At the r2SCAN, from the optical spectrum level, Mg2Hg2In (space group I4mm) shows a Drude plasma energy ħω_p of 8.21 eV.
According to r2SCAN, from the optical spectrum, Mo2SbS2 (space group P21/m) has a Drude plasma energy ħω_p of 2.69 eV.
At the r2SCAN, from the optical spectrum level, ThB6 (space group Pm-3m, no. 221) shows a Drude plasma energy ħω_p of 6.57 eV.
At the r2SCAN, from the optical spectrum level, ZrSiTe (space group P4/nmm, no. 129) shows a Drude plasma energy ħω_p of 3.49 eV.
At the r2SCAN+rVV10, from the optical spectrum level, Y6B7F6 (space group Amm2, no. 38) shows a Drude plasma energy ħω_p of 3.88 eV.
At the r2SCAN, from the optical spectrum level, Ag13OsO6 (space group Fm-3c, no. 226) shows a Drude plasma energy ħω_p of 2.57 eV.
According to PBEsol, from the optical spectrum, Y6Cu5Si7 (space group P-62m) (wavelength: 633, thickness: 10) has a Drude plasma energy ħω_p of 2.94 eV.
According to r2SCAN, from the optical spectrum, Ca2PdGe3 (space group P6/mmm, no. 191) has a Drude plasma energy ħω_p of 3.38 eV.
According to r2SCAN, from the optical spectrum, purple plague (AuAl2) has a Drude plasma energy ħω_p of 7.72 eV.
At the r2SCAN, from the optical spectrum level, Pd6Pt9P2 (space group R-3, no. 148) shows a Drude plasma energy ħω_p of 2.56 eV.
According to PBEsol, from the optical spectrum, PdCuZn2 (space group Fm-3m, no. 225) (wavelength: 633, thickness: 10) has a Drude plasma energy ħω_p of 8.98 eV.
According to r2SCAN, from the optical spectrum, Au2BiP2 (space group Cmcm, no. 63) has a Drude plasma energy ħω_p of 5.02 eV.
According to r2SCAN, from the optical spectrum, Nb2Se3 (space group P21/m, no. 11) has a Drude plasma energy ħω_p of 1.75 eV.
At the PBEsol, from the optical spectrum level, BaSb2Te (space group P4/mmm) (wavelength: 633, thickness: 10) shows a Drude plasma energy ħω_p of 6.64 eV.
According to r2SCAN, from the optical spectrum, SrMgSbAs (space group P4/nmm) has a Drude plasma energy ħω_p of 4.54 eV.
At the r2SCAN+rVV10, from the optical spectrum level, KNa2Li2Bi4 (space group I4mm, no. 107) shows a Drude plasma energy ħω_p of 6.69 eV.
At the PBE, from the optical spectrum level, YSb7 (space group Pm-3m, no. 221) (wavelength: 532, thickness: 10) shows a Drude plasma energy ħω_p of 6.34 eV.
At the r2SCAN, from the optical spectrum level, Ru2AuAl3 (space group P4/mmm, no. 123) shows a Drude plasma energy ħω_p of 5.29 eV.
At the r2SCAN, from the optical spectrum level, MgAlGe (space group P4/nmm, no. 129) shows a Drude plasma energy ħω_p of 6.96 eV.
At the r2SCAN, from the optical spectrum level, YRu2OsB2 (space group Cmmm) shows a Drude plasma energy ħω_p of 4.46 eV.
According to r2SCAN+rVV10, from the optical spectrum, YSiCl (space group P-3m1, no. 164) has a Drude plasma energy ħω_p of 4.02 eV.
According to r2SCAN, from the optical spectrum, NbMo5 (space group P-3m1, no. 164) (wavelength: 633, thickness: 10) has a Drude plasma energy ħω_p of 7.99 eV.
According to r2SCAN+rVV10, from the optical spectrum, Ca3Au5P4 (space group R-3m, no. 166) has a Drude plasma energy ħω_p of 3.07 eV.
At the PBEsol, from the optical spectrum level, BaZnGe3 (space group I-4m2, no. 119) (wavelength: 800, thickness: 10) shows a Drude plasma energy ħω_p of 3.65 eV.
At the PBE, from the optical spectrum level, MgPd2Sn (space group Fm-3m, no. 225) (wavelength: 633, thickness: 10) shows a Drude plasma energy ħω_p of 7.14 eV.
At the r2SCAN+rVV10, from the optical spectrum level, ordered Cs0.5K0.5Au (space group P-6m2, no. 187) shows a Drude plasma energy ħω_p of 2.94 eV.
At the PBEsol, from the optical spectrum level, SrIn5Sn2 (space group I4/mmm) (wavelength: 532, thickness: 10) shows a Drude plasma energy ħω_p of 6.35 eV.
According to r2SCAN, from the optical spectrum, LiIn3 (space group I4/mmm, no. 139) has a Drude plasma energy ħω_p of 7.20 eV.
According to PBEsol, from the optical spectrum, Na2Sr2Tl (space group I4/mmm, no. 139) (wavelength: 633, thickness: 10) has a Drude plasma energy ħω_p of 3.96 eV.
According to PBEsol, from the optical spectrum, Mg3Ag12Cd3Al2 (space group R32) (wavelength: 633, thickness: 10) has a Drude plasma energy ħω_p of 4.10 eV.
According to PBEsol, from the optical spectrum, PdCu4Ga2 (space group R-3m, no. 166) (wavelength: 800, thickness: 10) has a Drude plasma energy ħω_p of 8.03 eV.
At the r2SCAN, from the optical spectrum level, Pb3Zn17S17 (space group P3m1, no. 156) (wavelength: 555, thickness: 200) shows a Drude plasma energy ħω_p of 2.14 eV.